gaseous WCl4Br, name: bromotetrachlorotungsten / G0W0@ωB97X-D3(BJ)//ωB97X-D3(BJ) (remark: not checked against measurements) / negative of the energy of occupied level 13 relative to vacuum, counted from the highest, degenerate levels grouped 14.5 eV / negative of the energy of occupied level 14 relative to vacuum, counted from the highest, degenerate levels grouped 15.2 eV / negative of the energy of occupied level 15 relative to vacuum, counted from the highest, degenerate levels grouped 24.6 eV / negative of the energy of occupied level 16 relative to vacuum, counted from the highest, degenerate levels grouped 24.8 eV / negative of the energy of occupied level 17 relative to vacuum, counted from the highest, degenerate levels grouped 25.8 eV / negative of the energy of occupied level 18 relative to vacuum, counted from the highest, degenerate levels grouped 26.1 eV
uncovered (111) face of Y2O3 in its bixbyite form, surface Y atom (bonded to 5 O, and to O of the adsorbate; 1.0 Å below the adsorbate-free surface's top heavy atom) beside intact adsorbed MoO2Cl2, coverage 0.52 per nm² / HSE06 ΔSCF on r2SCAN+rVV10 geometries (remark: its lab check passed, but had no case like this; partly dissociated, with a bond stretched by over 18%; at best metastable, as a reacted form is lower; less sure for a transition metal in a compound) / Y 3d5/2 CLS relative to the substrate component 0.51 eV
a free-standing (001) film of 8 cation layers cut from tetragonal (P42/nmc) Hf0.5Zr0.5O2, indexed on a 3.6 × 3.6 × 5.2 Å cell, Hf and Zr in alternate planes, with 2 H2O taken up on each face per 26 Å² cell / r2SCAN+rVV10 (remark: not checked against measurements; it may have no barrier to the lower form; sensitive to the arrangement of H; only metastable) / Δd_7,8/d_bulk (cation layers counted from the higher-vacuum-level face) 0.1 %
β-N4Si3 [P63/m, No. 176], nearest-neighbor Ti_Si–Mg_Si pair, net spin 1 μB at charge +1 and 0 μB at charge 0 / r²SCAN (remark: the spin is unsure; one charge would lose its carrier to a band; depends on the cell's size; such values missed their lab check) / E_rel (q = +1, from the q = 0 geometry) 0.25 eV / Huang–Rhys factor in charge state +1, starting from the geometry of charge state 0 2.5 / energy of the effective phonon mode at charge +1, 1D configuration coordinate for the +1/0 transition 49 meV / E_rel (q = 0, from the q = +1 geometry) 0.28 eV / Huang–Rhys factor in charge state 0, starting from the geometry of charge state +1 2.7 / energy of the effective phonon mode at charge 0, 1D configuration coordinate for the +1/0 transition 64 meV
OH-covered monoclinic HfO2(-111) (2.3 terminal OH nm⁻², 2.3 bridging OH nm⁻²), band of the umbrella of CH3 bonded to C (2 modes per cell) at the reacting site after the step O-H* + AlEt3 → O-AlEt2* + C2H6, 1.3 nm² cell / r2SCAN+rVV10 (remark: such values missed their lab check in r2SCAN+rVV10; the product may have lower forms) / intensity-weighted centroid of the harmonic frequencies 1375 cm⁻¹
hydroxylated ZnO(10-10) (wurtzite) with 3.0 terminal OH, 3.0 bridging OH and 3.0 H2O per square nanometre, reaction O-H* + MgCp2 → O-Mg(C5H5)* + CpH (first ligand exchange), 1.34 nm² cell / rev-vdW-DF2//r2SCAN+rVV10 (remark: not checked against measurements) / E_rxn at the most stable site found (separated products vs. separated reactants) -1.20 eV
crystalline MgF2 [P42/mnm], etch reaction MgF2(s) + 2 PEt3(g) → MgF2(PEt3)2(g) / RPBE//r2SCAN+rVV10 (remark: only r2SCAN+rVV10 has a lab check's verdict) / overall reaction energy per atom removed 1.66 eV
gas-phase reaction Rh(C5H4CH3)(C6H8) + CH3SH → Rh(CH3S)(C6H8) + C5H5CH3, MeCpH: 1-methylcyclopentadiene, chd: 1,3-cyclohexadiene / ωB97M-V//ωB97X-D3(BJ) / Eckart tunneling coefficient of the highest-lying transition state at 100 °C 1 / Eckart tunneling coefficient of the highest-lying transition state at 200 °C 1 / Eckart tunneling coefficient of the highest-lying transition state at 300 °C 1 / Eckart tunneling coefficient of the highest-lying transition state at 400 °C 1
bixbyite In2O3 [Ia-3, No. 206], nearest-neighbor Zr_In–Zn_In pair, in its lowest form at each charge / HSEsol (remark: not checked against measurements) / defect relaxation volume for q = 0 -4.6 Å³ / minimum dE_f/dε over defect orientations for biaxial tensile strain in the (001) plane, charge state 0 44 meV/% / maximum dE_f/dε over defect orientations for biaxial tensile strain in the (001) plane, charge state 0 62 meV/% / strain sensitivity of the defect formation energy under [110] uniaxial tensile stress, signed minimum over orientations (q = 0) 13 meV/% / rate of change of the formation energy with uniaxial-stress tensile strain along [110], q = 0, highest value over orientations 29 meV/%
Cl-doped ZnTe (F-43m, 6.25% of Te sites substituted, 1.1×10²¹ cm⁻³), periodic array of neutral dopants, at the undoped r2SCAN+rVV10 lattice, no spin-orbit coupling / LAK on r2SCAN geometries (remark: not checked against measurements) / number of conduction-band electrons per donor 1
c-Si, nearest-neighbor Bi_Si–Au_Si pair, charge +1, spin 3/2, about C3v symmetry, nucleus: Si with 4 Si at 2.35 to 2.36 Å, 5.92 Å from the atom with the most spin, mean of 6 alike / DD-PBE0 on HSE06 geometries (remark: the ground state is unsure; the isotropic part lacks core polarization) / Si-29 contact hyperfine constant -5.30 MHz / ²⁹Si anisotropic HFCC A_aniso (A∥ = A_iso + 2A_aniso) -1.46 MHz
bilayer of ZrSSe (S-Zr-Se from the bottom) in AbC BcA stacking, sites lettered from the bottom, anions in capitals / rev-vdW-DF2 with spin-orbit coupling (remark: not checked against measurements) / Γ-point valence band edge referenced to the upper vacuum level -5.888 eV / proportion of the valence-band-edge state localised in layer 1 from the bottom 15 % / proportion of the valence-band-edge state localised in layer 2 from the bottom 85 % / CBM energy at the M point referenced to the top-surface vacuum level -5.520 eV / fraction of the CBM state localized on layer 1 from the bottom 64 % / fraction of the CBM state localized on layer 2 from the bottom 36 %
H/MoSi2(112) (tetragonal, Si termination, I precoverage 5.6 nm⁻²), 1.24 nm² cell / rev-vdW-DF2 (remark: this method missed its lab check on clean surfaces; the surface itself rearranges; the search may have missed a lower arrangement of the layer) / energy of formation from H2(g) -0.20 eV / adsorption energy difference from the bare surface (positive if weaker) 0.33 eV
InGaZnO4:Sc (R3m, 11.1% substitution on the Zn site, [Sc] = 1.4×10²¹ cm⁻³), crystal with Ga and Zn in separate layers, periodic array of neutral dopants, at the undoped r2SCAN lattice, no spin-orbit coupling / TASK on r2SCAN geometries (remark: the same calculation in HSE06 missed its lab check) / optical band gap widening of the undoped host with the same number of electrons in the rigid-band model 1.265 eV / Drude effective mass of the dopant-free host with as many conduction electrons, modelled with rigid bands 0.476 m0 / rigid-band unscreened plasma energy of the pristine host at equal electron density 1.99 eV
the reaction SiCl4* → SiCl3* + Cl* on Co/Si-terminated CoSi(100) precovered with 3.2 Me-amd per nm², 1.56 nm² cell, Me-amd: N,N'-dimethylacetamidinate / RPBE//rev-vdW-DF2 (remark: the layer has a lower arrangement that the search missed; the barrier may be too low, as DFT didn't follow the whole path; a lower path may have been missed) / activation barrier relative to the adsorbed reactant 1.58 eV
rock-salt MgO with 1 Sc for Mg and 1 N for O in 16 formula units, lowest arrangement found, stress-free, space group I4mm / DD-PBE0 on r2SCAN+rVV10 geometries (remark: not checked against measurements) / calculated band gap 6.80 eV